Calculated properties

interstitial H in the GeO2/Ge(001) interface region, amorphous GeO2 layer, 0.8 Å away from interface 1, bonded to 1 oxygen atom(s) when the charge is +1 and 1 when it is -1
functional: TASK
remark: one site in one model; a metastable level in HSE06; includes a wider rearrangement of the stack; the H stays a proton, with its electrons on the stack's own atoms; the same calculation in HSE06 missed its lab check
transition level above valence band of Ge (0/-1): 0.25 eV